Relaxed structures from a DFT study of these cases:
- MoOCl4 adsorbed on bare cubic TaN(100), distorted
- the reaction MoOCl4 → MoOCl3* + Cl* on bare cubic TaN(100), distorted
- the reaction MoOCl4 → MoCl4* + O* on bare cubic TaN(100), distorted

They can include metastable forms and reference structures, such as a clean host or a free molecule. Learned potentials proposed many of the starting structures, and made any amorphous part.

A slab (Cl4MoN48OTa48), relaxed in r2SCAN+rVV10 with the first 32 atoms held:
102
Lattice="12.4087 0 0 0 12.4087 0 0 0 25" pbc="T T F"
N 0 0 6
N 3.102 0 6
N 6.204 0 6
N 9.306 0 6
Ta 1.551 1.551 6
Ta 4.653 1.551 6
Ta 7.755 1.551 6
Ta 10.858 1.551 6
N 0 3.102 6
N 3.102 3.102 6
N 6.204 3.102 6
N 9.306 3.102 6
Ta 1.551 4.653 6
Ta 4.653 4.653 6
Ta 7.755 4.653 6
Ta 10.858 4.653 6
N 0 6.204 6
N 3.102 6.204 6
N 6.204 6.204 6
N 9.306 6.204 6
Ta 1.551 7.755 6
Ta 4.653 7.755 6
Ta 7.755 7.755 6
Ta 10.858 7.755 6
N 0 9.306 6
N 3.102 9.306 6
N 6.204 9.306 6
N 9.306 9.306 6
Ta 1.551 10.858 6
Ta 4.653 10.858 6
Ta 7.755 10.858 6
Ta 10.858 10.858 6
N 4.708 4.85 8.049
N 4.572 1.378 8.098
N 10.815 1.389 8.139
N 7.781 1.728 8.13
N 1.596 1.762 8.112
Ta 9.441 3.147 8.125
N 1.566 4.475 8.098
N 10.883 4.843 8.11
Ta 6.428 6.21 8.096
Ta 9.147 6.213 8.114
N 4.674 7.557 8.061
N 10.87 7.591 8.129
N 1.614 7.92 8.1
Ta 9.459 9.308 8.108
N 1.597 10.672 8.1
N 7.764 10.687 8.139
N 4.593 11.034 8.106
N 10.843 11.037 8.146
Ta 9.142 12.407 8.11
Ta 0.13 0.014 8.162
Ta 2.87 0.01 8.154
Ta 6.285 0.001 8.211
Ta 3.296 3.145 8.203
Ta 6.055 3.107 8.182
Ta 12.303 3.101 8.22
N 7.764 4.507 8.184
Ta 0.171 6.213 8.202
Ta 2.956 6.182 8.179
N 7.783 7.934 8.195
Ta 3.317 9.279 8.175
Ta 12.322 9.311 8.214
Ta 6.068 9.28 8.251
Ta 4.781 1.445 10.215
Ta 7.638 1.456 10.23
Ta 1.458 1.625 10.219
Ta 10.983 1.63 10.227
Ta 4.568 4.54 10.237
Ta 10.968 4.54 10.212
Ta 1.43 4.591 10.219
Ta 1.428 7.828 10.222
Ta 11.001 7.879 10.226
Ta 1.454 10.766 10.22
Ta 11.009 10.762 10.238
Ta 4.795 10.966 10.233
Ta 7.642 11.004 10.245
N 3.065 6.223 10.333
N 6.091 6.211 10.3
N 9.385 6.204 10.27
Ta 4.647 7.899 10.284
N 9.357 9.345 10.309
N 3.074 -0.001 10.354
N 9.31 0.013 10.352
N 3.081 3.016 10.426
N 6.26 3.128 10.402
N 9.338 3.076 10.357
N 3.097 9.381 10.401
N 12.389 6.204 10.535
Ta 7.742 7.681 10.489
N 6.294 9.35 10.5
N 12.394 0 10.553
Ta 7.751 4.763 10.667
N 0.015 3.093 10.859
N 0.025 9.316 10.927
N 6.2 0.022 10.953
O 7.985 4.734 12.504
Mo 6.587 6.185 12.471
Cl 4.676 4.554 12.687
Cl 4.71 7.92 12.747
Cl 8.285 7.88 12.82
Cl 6.591 6.017 14.847

A slab (Cl4MoN48OTa48), relaxed in r2SCAN+rVV10 with the first 32 atoms held:
102
Lattice="12.4087 0 0 0 12.4087 0 0 0 25" pbc="T T F"
N 0 0 6
N 3.102 0 6
N 6.204 0 6
N 9.306 0 6
Ta 1.551 1.551 6
Ta 4.653 1.551 6
Ta 7.755 1.551 6
Ta 10.858 1.551 6
N 0 3.102 6
N 3.102 3.102 6
N 6.204 3.102 6
N 9.306 3.102 6
Ta 1.551 4.653 6
Ta 4.653 4.653 6
Ta 7.755 4.653 6
Ta 10.858 4.653 6
N 0 6.204 6
N 3.102 6.204 6
N 6.204 6.204 6
N 9.306 6.204 6
Ta 1.551 7.755 6
Ta 4.653 7.755 6
Ta 7.755 7.755 6
Ta 10.858 7.755 6
N 0 9.306 6
N 3.102 9.306 6
N 6.204 9.306 6
N 9.306 9.306 6
Ta 1.551 10.858 6
Ta 4.653 10.858 6
Ta 7.755 10.858 6
Ta 10.858 10.858 6
N 4.708 11.057 8.047
Ta 6.409 0.032 8.082
Ta 9.13 0.001 8.148
N 10.873 1.356 8.124
N 1.624 1.712 8.099
Ta 3.34 3.098 8.12
Ta 9.489 3.085 8.109
N 1.597 4.451 8.091
N 7.815 4.49 8.124
N 10.86 4.816 8.149
N 4.605 4.854 8.082
Ta 9.171 6.206 8.124
N 4.597 7.589 8.105
N 10.862 7.567 8.148
N 1.616 7.943 8.108
Ta 9.459 9.283 8.104
N 1.593 10.681 8.098
N 10.861 11.016 8.123
N 4.693 1.403 8.161
N 7.789 1.744 8.171
Ta 6.076 3.131 8.152
Ta 12.328 3.09 8.211
Ta 0.155 6.197 8.18
Ta 2.886 6.199 8.159
Ta 6.3 6.21 8.222
N 7.771 7.919 8.151
Ta 3.305 9.344 8.193
Ta 6.077 9.329 8.231
Ta 12.327 9.292 8.216
N 7.78 10.694 8.19
Ta 0.17 12.4 8.197
Ta 2.973 12.398 8.167
Ta 1.436 1.609 10.205
Ta 10.998 1.65 10.221
Ta 11.024 4.549 10.242
Ta 1.468 4.571 10.206
Ta 4.803 4.739 10.197
Ta 7.665 4.778 10.222
Ta 4.793 7.635 10.232
Ta 1.46 7.831 10.226
Ta 11.002 7.852 10.239
Ta 4.603 10.695 10.239
Ta 11.007 10.748 10.225
Ta 1.438 10.767 10.221
N 3.092 0.028 10.327
N 9.362 3.128 10.305
Ta 7.639 7.629 10.253
N 9.357 9.286 10.318
N 6.088 12.387 10.292
N 9.438 12.401 10.314
N 3.163 3.092 10.362
N 6.254 3.081 10.393
N 3.091 6.181 10.367
N 9.321 6.207 10.357
N 3.091 9.206 10.425
Ta 7.766 1.457 10.457
N 6.283 9.289 10.479
Ta 7.749 10.968 10.513
N 0.007 12.398 10.539
Ta 4.649 1.568 10.638
N 12.405 6.194 10.552
N 0.04 3.098 10.899
N 0.031 9.289 10.915
N 6.207 6.185 10.951
Mo 6.512 0.063 12.445
O 4.885 1.439 12.411
Cl 4.669 10.763 12.688
Cl 8.201 1.772 12.799
Cl 8.26 10.768 12.855
Cl 6.31 0.128 14.816

A slab (Cl4MoN48OTa48), relaxed in r2SCAN+rVV10 with the first 32 atoms held:
102
Lattice="12.4087 0 0 0 12.4087 0 0 0 25" pbc="T T F"
N 0 0 6
N 3.102 0 6
N 6.204 0 6
N 9.306 0 6
Ta 1.551 1.551 6
Ta 4.653 1.551 6
Ta 7.755 1.551 6
Ta 10.858 1.551 6
N 0 3.102 6
N 3.102 3.102 6
N 6.204 3.102 6
N 9.306 3.102 6
Ta 1.551 4.653 6
Ta 4.653 4.653 6
Ta 7.755 4.653 6
Ta 10.858 4.653 6
N 0 6.204 6
N 3.102 6.204 6
N 6.204 6.204 6
N 9.306 6.204 6
Ta 1.551 7.755 6
Ta 4.653 7.755 6
Ta 7.755 7.755 6
Ta 10.858 7.755 6
N 0 9.306 6
N 3.102 9.306 6
N 6.204 9.306 6
N 9.306 9.306 6
Ta 1.551 10.858 6
Ta 4.653 10.858 6
Ta 7.755 10.858 6
Ta 10.858 10.858 6
N 4.585 1.354 8.105
N 10.792 1.463 8.13
N 1.618 1.739 8.105
N 7.783 1.737 8.138
Ta 9.368 3.254 8.137
N 1.595 4.476 8.102
N 7.616 4.555 8.059
N 10.98 4.809 8.137
N 4.688 4.864 8.063
N 4.686 7.535 8.057
N 10.865 7.558 8.143
N 7.778 7.805 8.089
N 1.615 7.949 8.104
Ta 9.456 9.266 8.105
N 1.597 10.672 8.105
N 7.776 10.659 8.149
N 4.613 11.012 8.11
N 10.835 11.024 8.136
Ta 9.149 12.4 8.1
Ta 0.142 0.019 8.178
Ta 2.882 0.001 8.152
Ta 3.329 3.14 8.163
Ta 6.026 3.11 8.201
Ta 9.223 6.086 8.183
Ta 0.194 6.215 8.191
Ta 2.937 6.202 8.158
Ta 3.339 9.257 8.156
Ta 6.078 9.251 8.219
Ta 12.327 9.299 8.22
Ta 6.294 12.398 8.214
Ta 12.351 3.1 8.255
Ta 6.31 6.211 8.492
Ta 4.781 1.424 10.223
Ta 7.618 1.419 10.24
Ta 1.423 1.634 10.221
Ta 10.966 1.679 10.228
Ta 1.439 4.586 10.228
Ta 10.99 4.564 10.245
Ta 1.435 7.834 10.223
Ta 11.004 7.85 10.237
Ta 10.985 10.729 10.232
Ta 1.43 10.768 10.216
Ta 4.792 10.965 10.228
Ta 7.629 10.99 10.247
N 3.108 3.035 10.345
Ta 4.678 4.579 10.292
Ta 7.798 4.693 10.323
N 3.064 6.207 10.309
Ta 7.754 7.705 10.335
Ta 4.687 7.806 10.297
N 9.338 9.324 10.326
N 3.115 9.361 10.338
N 3.064 12.396 10.348
N 9.296 12.407 10.335
N 9.317 3.059 10.352
N 9.43 6.225 10.365
N 12.358 0.003 10.51
N 6.247 3.054 10.451
N 6.26 9.349 10.475
N 0.006 6.206 10.554
N 6.16 6.184 10.725
N 0.023 3.103 10.905
N 0.026 9.309 10.92
N 6.198 12.404 10.979
Cl 4.457 4.44 12.773
Cl 7.979 4.502 12.799
Cl 4.459 7.943 12.778
Cl 7.959 7.903 12.807
Mo 6.195 6.192 13.111
O 6.148 6.179 14.763

A slab (Cl4MoN48OTa48), relaxed in r2SCAN+rVV10 with the first 32 atoms held:
102
Lattice="12.4087 0 0 0 12.4087 0 0 0 25" pbc="T T F"
N 0 0 6
N 3.102 0 6
N 6.204 0 6
N 9.306 0 6
Ta 1.551 1.551 6
Ta 4.653 1.551 6
Ta 7.755 1.551 6
Ta 10.858 1.551 6
N 0 3.102 6
N 3.102 3.102 6
N 6.204 3.102 6
N 9.306 3.102 6
Ta 1.551 4.653 6
Ta 4.653 4.653 6
Ta 7.755 4.653 6
Ta 10.858 4.653 6
N 0 6.204 6
N 3.102 6.204 6
N 6.204 6.204 6
N 9.306 6.204 6
Ta 1.551 7.755 6
Ta 4.653 7.755 6
Ta 7.755 7.755 6
Ta 10.858 7.755 6
N 0 9.306 6
N 3.102 9.306 6
N 6.204 9.306 6
N 9.306 9.306 6
Ta 1.551 10.858 6
Ta 4.653 10.858 6
Ta 7.755 10.858 6
Ta 10.858 10.858 6
Ta 2.992 0.105 8.122
N 10.801 1.366 8.101
N 4.723 1.459 8.064
N 1.474 1.734 8.144
N 7.709 1.764 8.059
N 7.708 4.434 8.058
N 1.491 4.461 8.145
N 4.697 4.733 8.069
N 10.799 4.837 8.102
Ta 2.978 6.113 8.117
N 4.621 7.559 8.144
N 10.8 7.563 8.103
N 1.592 7.889 8.131
N 7.809 7.929 8.107
Ta 3.261 9.303 8.1
N 1.598 10.733 8.131
N 7.813 10.673 8.106
N 4.62 11.048 8.143
N 10.797 11.046 8.103
Ta 0.07 0.005 8.238
Ta 6.357 0.022 8.209
Ta 9.071 0.043 8.16
Ta 3.202 3.082 8.199
Ta 9.46 3.1 8.157
Ta 12.212 3.102 8.197
Ta 0.074 6.194 8.232
Ta 6.349 6.17 8.212
Ta 9.069 6.156 8.159
Ta 6.111 9.303 8.21
Ta 9.523 9.305 8.151
Ta 12.262 9.307 8.178
Ta 6.081 3.101 8.496
Ta 1.408 1.468 10.244
Ta 10.96 1.483 10.223
Ta 1.405 4.732 10.243
Ta 10.961 4.718 10.223
Ta 1.431 7.622 10.228
Ta 10.976 7.671 10.213
Ta 4.783 7.882 10.243
Ta 7.619 7.863 10.224
Ta 4.785 10.724 10.243
Ta 7.621 10.739 10.223
Ta 10.977 10.936 10.213
Ta 1.434 10.985 10.227
Ta 7.722 1.476 10.293
Ta 4.597 1.585 10.327
N 9.331 3.099 10.311
Ta 4.603 4.611 10.33
Ta 7.721 4.719 10.294
N 3.07 6.232 10.342
N 9.292 6.263 10.342
N 3.113 9.303 10.333
N 9.342 9.301 10.349
N 9.293 12.342 10.343
N 3.073 12.37 10.347
N 2.961 3.103 10.397
N 6.146 6.242 10.464
N 0.05 9.304 10.509
N 6.148 12.362 10.46
N 12.392 3.099 10.569
N 6.227 3.096 10.718
N 12.377 0 10.896
N 12.376 6.2 10.899
N 6.21 9.302 10.976
Cl 7.94 1.343 12.773
Cl 4.424 1.393 12.803
Cl 4.427 4.804 12.804
Cl 7.941 4.85 12.773
Mo 6.201 3.097 13.091
O 6.246 3.095 14.744

A slab (Cl4MoN48OTa48), relaxed in r2SCAN+rVV10 with the first 32 atoms held:
102
Lattice="12.4087 0 0 0 12.4087 0 0 0 25" pbc="T T F"
N 0 0 6
N 3.102 0 6
N 6.204 0 6
N 9.306 0 6
Ta 1.551 1.551 6
Ta 4.653 1.551 6
Ta 7.755 1.551 6
Ta 10.858 1.551 6
N 0 3.102 6
N 3.102 3.102 6
N 6.204 3.102 6
N 9.306 3.102 6
Ta 1.551 4.653 6
Ta 4.653 4.653 6
Ta 7.755 4.653 6
Ta 10.858 4.653 6
N 0 6.204 6
N 3.102 6.204 6
N 6.204 6.204 6
N 9.306 6.204 6
Ta 1.551 7.755 6
Ta 4.653 7.755 6
Ta 7.755 7.755 6
Ta 10.858 7.755 6
N 0 9.306 6
N 3.102 9.306 6
N 6.204 9.306 6
N 9.306 9.306 6
Ta 1.551 10.858 6
Ta 4.653 10.858 6
Ta 7.755 10.858 6
Ta 10.858 10.858 6
N 4.613 1.334 8.137
N 10.848 1.354 8.132
N 1.645 1.707 8.094
N 7.846 1.725 8.096
Ta 3.329 3.093 8.123
Ta 9.523 3.096 8.14
N 1.654 4.484 8.094
N 7.853 4.469 8.095
N 10.84 4.839 8.122
N 4.616 4.855 8.129
N 4.694 7.569 8.14
N 1.434 7.93 8.089
N 7.72 7.93 8.062
Ta 9.468 9.308 8.118
Ta 12.13 9.295 8.093
N 1.432 10.66 8.08
N 7.724 10.678 8.053
N 4.681 11.037 8.137
Ta 0.154 0.014 8.171
Ta 6.359 0.009 8.224
Ta 6.129 3.095 8.167
Ta 12.355 3.095 8.2
Ta 0.165 6.163 8.154
Ta 6.366 6.189 8.212
Ta 9.146 6.242 8.198
Ta 2.932 6.25 8.169
N 10.851 7.557 8.186
Ta 3.149 9.3 8.182
Ta 6.034 9.306 8.165
N 10.853 11.025 8.176
Ta 2.925 12.353 8.169
Ta 9.156 12.37 8.165
Ta 1.456 1.648 10.21
Ta 4.774 1.635 10.234
Ta 7.643 1.633 10.207
Ta 11.003 1.651 10.232
Ta 1.451 4.539 10.206
Ta 10.993 4.526 10.225
Ta 4.78 4.567 10.229
Ta 7.652 4.557 10.21
Ta 1.664 7.821 10.193
Ta 4.488 7.873 10.238
Ta 4.481 10.748 10.238
Ta 1.642 10.795 10.19
Ta 7.641 10.991 10.243
N 9.322 0.023 10.332
N 0.02 6.222 10.338
Ta 7.677 7.604 10.277
N 0 9.308 10.291
N 9.149 9.298 10.304
N 3.099 0.065 10.405
N 3.143 3.103 10.426
N 9.335 3.084 10.413
N 3.1 6.137 10.397
N 9.338 6.131 10.368
N 6.135 9.3 10.383
N 0.016 12.374 10.391
N 6.084 0.001 10.483
N 6.096 6.202 10.472
Ta 10.809 7.833 10.496
Ta 10.801 10.771 10.675
N 0.032 3.096 10.931
N 6.217 3.1 10.902
N 3.033 9.31 10.921
Mo 9.635 9.327 12.47
O 11.03 10.787 12.51
Cl 7.785 7.576 12.738
Cl 7.754 10.976 12.69
Cl 11.334 7.636 12.826
Cl 9.628 9.487 14.847

A slab (Cl4MoN48OTa48), relaxed in r2SCAN+rVV10 with the first 32 atoms held:
102
Lattice="12.4087 0 0 0 12.4087 0 0 0 25" pbc="T T F"
N 0 0 6
N 3.102 0 6
N 6.204 0 6
N 9.306 0 6
Ta 1.551 1.551 6
Ta 4.653 1.551 6
Ta 7.755 1.551 6
Ta 10.858 1.551 6
N 0 3.102 6
N 3.102 3.102 6
N 6.204 3.102 6
N 9.306 3.102 6
Ta 1.551 4.653 6
Ta 4.653 4.653 6
Ta 7.755 4.653 6
Ta 10.858 4.653 6
N 0 6.204 6
N 3.102 6.204 6
N 6.204 6.204 6
N 9.306 6.204 6
Ta 1.551 7.755 6
Ta 4.653 7.755 6
Ta 7.755 7.755 6
Ta 10.858 7.755 6
N 0 9.306 6
N 3.102 9.306 6
N 6.204 9.306 6
N 9.306 9.306 6
Ta 1.551 10.858 6
Ta 4.653 10.858 6
Ta 7.755 10.858 6
Ta 10.858 10.858 6
N 4.626 1.342 8.105
N 1.603 1.699 8.112
N 7.769 1.742 8.122
Ta 3.302 3.089 8.139
Ta 9.457 3.114 8.121
N 1.596 4.457 8.081
N 4.59 4.84 8.091
N 10.807 4.83 8.121
Ta 2.861 6.213 8.116
Ta 9.116 6.213 8.109
N 4.57 7.601 8.1
N 7.73 7.939 8.115
Ta 12.185 9.284 8.06
N 1.482 10.663 8.056
N 7.731 10.688 8.1
N 4.653 11.058 8.089
Ta 9.136 12.407 8.122
N 10.824 1.384 8.158
Ta 6.054 3.103 8.188
Ta 12.31 3.091 8.218
N 7.753 4.483 8.151
Ta 0.126 6.191 8.164
Ta 6.277 6.205 8.201
N 10.808 7.57 8.173
N 1.505 7.921 8.162
Ta 3.221 9.335 8.165
Ta 6.033 9.321 8.194
Ta 9.467 9.317 8.173
N 10.829 11.023 8.191
Ta 0.116 12.387 8.231
Ta 2.911 12.363 8.182
Ta 6.357 12.406 8.258
Ta 7.647 1.468 10.211
Ta 4.672 1.591 10.187
Ta 1.406 1.678 10.233
Ta 10.946 4.532 10.221
Ta 1.396 4.563 10.198
Ta 4.744 4.735 10.209
Ta 7.592 4.744 10.247
Ta 7.614 7.626 10.223
Ta 4.776 7.65 10.203
Ta 4.729 10.867 10.189
Ta 1.598 11.022 10.227
N 9.283 0.013 10.332
Ta 10.973 1.684 10.26
N 9.266 6.182 10.325
N 0.118 9.313 10.25
N 3.117 9.257 10.346
N 9.168 9.299 10.337
N 3.101 0.122 10.399
N 3.101 3.142 10.404
N 9.291 3.098 10.362
N 3.059 6.184 10.378
N 12.35 6.218 10.403
Ta 10.836 7.841 10.433
Ta 7.612 10.924 10.386
N 12.346 0.036 10.487
N 6.173 9.265 10.461
Ta 10.865 10.791 10.487
N 6.072 0.072 10.592
N 6.214 3.109 10.579
Ta 1.622 7.706 10.559
N 6.179 6.193 10.946
N 12.396 3.126 10.97
Mo 12.167 9.274 12.278
O 1.319 7.883 12.351
Cl 1.636 10.918 12.724
Cl 7.432 10.928 12.771
Cl 10.525 7.619 12.858
Cl 10.641 11.017 12.919

A slab (Cl4MoN48OTa48), relaxed in r2SCAN+rVV10 with the first 32 atoms held:
102
Lattice="12.4087 0 0 0 12.4087 0 0 0 25" pbc="T T F"
N 0 0 6
N 3.102 0 6
N 6.204 0 6
N 9.306 0 6
Ta 1.551 1.551 6
Ta 4.653 1.551 6
Ta 7.755 1.551 6
Ta 10.858 1.551 6
N 0 3.102 6
N 3.102 3.102 6
N 6.204 3.102 6
N 9.306 3.102 6
Ta 1.551 4.653 6
Ta 4.653 4.653 6
Ta 7.755 4.653 6
Ta 10.858 4.653 6
N 0 6.204 6
N 3.102 6.204 6
N 6.204 6.204 6
N 9.306 6.204 6
Ta 1.551 7.755 6
Ta 4.653 7.755 6
Ta 7.755 7.755 6
Ta 10.858 7.755 6
N 0 9.306 6
N 3.102 9.306 6
N 6.204 9.306 6
N 9.306 9.306 6
Ta 1.551 10.858 6
Ta 4.653 10.858 6
Ta 7.755 10.858 6
Ta 10.858 10.858 6
N 4.719 1.368 8.132
N 10.82 1.377 8.083
N 1.519 1.69 8.102
N 7.839 1.708 8.116
Ta 3.272 3.036 8.104
N 7.852 4.55 8.081
N 4.645 4.779 8.085
N 10.84 4.888 8.055
Ta 2.912 6.212 8.133
Ta 0.16 6.267 8.114
N 4.679 7.478 8.096
N 10.951 7.752 8.079
Ta 3.32 9.266 8.141
N 7.718 10.631 8.143
N 1.747 10.711 8.108
N 10.691 10.841 8.083
N 4.696 10.983 8.093
Ta 9.13 12.36 8.144
Ta 3.023 0.026 8.154
Ta 6.143 3.065 8.182
Ta 9.521 3.127 8.169
Ta 12.291 3.166 8.208
N 1.606 4.484 8.178
Ta 6.424 6.263 8.152
Ta 9.198 6.387 8.182
N 1.581 7.952 8.171
Ta 9.229 9.084 8.183
Ta 12.386 9.432 8.171
Ta 0.059 12.367 8.157
Ta 6.343 12.383 8.249
Ta 6.152 9.146 8.275
N 7.693 7.81 8.977
Ta 11.033 1.426 10.216
Ta 1.487 1.466 10.211
Ta 7.681 1.592 10.247
Ta 4.79 4.439 10.193
Ta 7.668 4.462 10.169
Ta 10.868 4.463 10.233
N 12.375 6.157 10.178
Ta 4.421 7.85 10.198
Ta 1.551 11.032 10.204
Ta 4.737 10.985 10.207
Ta 7.754 11.048 10.228
Ta 11.095 10.964 10.207
Ta 4.814 1.57 10.256
N 3.145 3.044 10.338
N 9.317 6.002 10.311
N 3.144 6.136 10.318
N 0.112 9.438 10.348
N 9.347 0.03 10.415
N 9.343 2.98 10.384
Ta 1.397 7.834 10.422
N 3.091 9.473 10.357
N 9.469 9.453 10.379
N 3.181 0.087 10.475
N 0.106 3.063 10.483
Ta 1.563 4.745 10.515
N 6.158 6.014 10.484
N 6.145 9.499 10.637
N 6.242 0.027 10.768
N 6.233 3.062 10.945
Ta 7.104 7.734 10.882
N 0.074 0.011 10.96
Ta 9.885 7.669 11.292
Mo 0.062 6.398 12.16
O 8.297 7.617 12.403
Cl 10.753 4.602 12.719
Cl 1.787 7.995 12.805
Cl 1.756 4.637 12.932
Cl 10.963 8.052 13.474

A slab (Cl4MoN48OTa48), relaxed in r2SCAN+rVV10 with the first 32 atoms held:
102
Lattice="12.4087 0 0 0 12.4087 0 0 0 25" pbc="T T F"
N 0 0 6
N 3.102 0 6
N 6.204 0 6
N 9.306 0 6
Ta 1.551 1.551 6
Ta 4.653 1.551 6
Ta 7.755 1.551 6
Ta 10.858 1.551 6
N 0 3.102 6
N 3.102 3.102 6
N 6.204 3.102 6
N 9.306 3.102 6
Ta 1.551 4.653 6
Ta 4.653 4.653 6
Ta 7.755 4.653 6
Ta 10.858 4.653 6
N 0 6.204 6
N 3.102 6.204 6
N 6.204 6.204 6
N 9.306 6.204 6
Ta 1.551 7.755 6
Ta 4.653 7.755 6
Ta 7.755 7.755 6
Ta 10.858 7.755 6
N 0 9.306 6
N 3.102 9.306 6
N 6.204 9.306 6
N 9.306 9.306 6
Ta 1.551 10.858 6
Ta 4.653 10.858 6
Ta 7.755 10.858 6
Ta 10.858 10.858 6
N 10.964 7.774 8.018
Ta 3.007 0.05 8.137
N 4.699 1.357 8.142
N 10.824 1.405 8.094
N 1.494 1.713 8.091
N 7.849 1.693 8.113
Ta 3.263 3.044 8.092
Ta 9.544 3.149 8.14
N 7.841 4.533 8.088
N 1.604 4.58 8.098
N 4.653 4.777 8.083
N 10.822 4.911 8.118
Ta 2.973 6.313 8.142
Ta 6.442 6.26 8.136
N 4.747 7.501 8.098
Ta 12.389 9.493 8.144
N 7.714 10.636 8.132
N 1.765 10.716 8.134
N 10.658 10.821 8.096
N 4.651 10.919 8.084
Ta 6.14 3.035 8.178
Ta 12.271 3.195 8.154
Ta 9.196 6.38 8.192
N 1.421 7.891 8.193
Ta 9.194 9.069 8.167
Ta 3.213 9.174 8.161
Ta 9.131 12.346 8.158
Ta 0.042 12.379 8.155
Ta 6.194 9.126 8.304
Ta 6.322 12.36 8.256
Ta 0.072 6.209 8.456
N 7.686 7.792 9.002
Ta 1.442 1.441 10.197
Ta 10.999 1.402 10.21
Ta 7.661 1.589 10.244
Ta 4.813 4.426 10.191
Ta 7.665 4.437 10.169
Ta 4.387 7.842 10.219
Ta 4.704 10.932 10.197
Ta 1.507 11.048 10.215
Ta 7.732 11.038 10.227
Ta 11.051 11.005 10.215
Ta 4.811 1.593 10.27
N 3.133 3.033 10.297
N 9.384 3.018 10.308
Ta 11.034 4.677 10.328
N 9.22 5.939 10.302
N 3.225 6.071 10.308
N 3.165 0.085 10.428
N 0.035 3.035 10.414
Ta 1.63 4.72 10.356
Ta 1.304 7.856 10.439
N 0.092 9.483 10.367
N 3.029 9.452 10.371
N 9.397 9.488 10.355
N 9.308 0.042 10.45
N 6.176 5.993 10.476
N 11.729 6.763 10.472
N 6.192 0.009 10.719
N 6.108 9.471 10.671
Ta 7.106 7.709 10.908
N 0.048 0.022 10.992
N 6.241 3.041 10.981
Ta 9.923 7.714 11.099
Mo 0.258 6.27 12.274
O 8.379 7.616 12.341
Cl 1.716 4.418 12.82
Cl 10.73 4.791 12.791
Cl 2.172 7.69 12.769
Cl 11.229 8.257 13.11

A slab (Cl4MoN48OTa48), relaxed in r2SCAN+rVV10 with the first 32 atoms held:
102
Lattice="12.4087 0 0 0 12.4087 0 0 0 25" pbc="T T F"
N 0 0 6
N 3.102 0 6
N 6.204 0 6
N 9.306 0 6
Ta 1.551 1.551 6
Ta 4.653 1.551 6
Ta 7.755 1.551 6
Ta 10.858 1.551 6
N 0 3.102 6
N 3.102 3.102 6
N 6.204 3.102 6
N 9.306 3.102 6
Ta 1.551 4.653 6
Ta 4.653 4.653 6
Ta 7.755 4.653 6
Ta 10.858 4.653 6
N 0 6.204 6
N 3.102 6.204 6
N 6.204 6.204 6
N 9.306 6.204 6
Ta 1.551 7.755 6
Ta 4.653 7.755 6
Ta 7.755 7.755 6
Ta 10.858 7.755 6
N 0 9.306 6
N 3.102 9.306 6
N 6.204 9.306 6
N 9.306 9.306 6
Ta 1.551 10.858 6
Ta 4.653 10.858 6
Ta 7.755 10.858 6
Ta 10.858 10.858 6
N 7.712 1.723 8.047
N 10.934 1.318 8.098
N 1.574 1.709 8.101
Ta 3.303 3.09 8.107
Ta 6.036 3.128 8.132
N 1.571 4.446 8.106
N 7.813 4.432 8.126
N 4.599 4.838 8.093
N 10.823 4.778 8.123
Ta 9.134 6.171 8.117
N 4.662 7.587 8.113
N 10.837 7.551 8.118
N 1.582 7.925 8.098
N 7.785 7.917 8.131
Ta 3.335 9.301 8.104
Ta 9.506 9.303 8.124
N 1.621 10.64 8.102
N 10.865 11.025 8.102
Ta 2.987 12.405 8.148
Ta 6.393 12.377 8.082
Ta 9.162 0.011 8.214
N 4.699 1.397 8.181
Ta 9.466 3.019 8.161
Ta 12.285 3.071 8.218
Ta 0.122 6.179 8.219
Ta 2.934 6.185 8.178
Ta 6.307 6.19 8.217
Ta 12.276 9.3 8.223
Ta 6.113 9.351 8.242
N 7.831 10.697 8.209
N 4.674 11.03 8.171
Ta 0.167 12.353 8.243
Ta 1.453 1.521 10.194
Ta 7.933 1.518 10.217
Ta 10.952 1.618 10.208
Ta 10.957 4.605 10.225
Ta 1.489 4.687 10.206
Ta 4.781 4.739 10.204
Ta 7.651 4.725 10.22
Ta 4.767 7.605 10.229
Ta 7.663 7.568 10.245
Ta 1.525 7.671 10.192
Ta 10.991 7.788 10.206
Ta 1.464 10.892 10.192
N 6.229 0.092 10.282
N 3.141 3.082 10.346
N 6.205 3.062 10.348
N 3.136 9.237 10.266
N 9.322 9.246 10.309
N 9.328 3.169 10.416
N 9.329 6.176 10.378
Ta 4.745 10.79 10.421
Ta 10.954 10.792 10.394
N 9.372 12.32 10.384
N 3.081 12.402 10.379
N 3.094 6.169 10.506
N 6.231 9.136 10.506
N 0.141 9.253 10.53
Ta 7.646 10.79 10.508
N 12.382 0.029 10.564
Ta 4.583 1.564 10.596
N 0.064 3.105 10.683
N 12.396 6.186 10.674
N 6.219 6.154 10.943
Mo 6.131 12.085 12.312
O 4.809 1.312 12.381
Cl 7.869 1.474 12.714
Cl 11.04 10.65 12.773
Cl 7.739 10.397 12.932
Cl 4.383 10.537 12.86
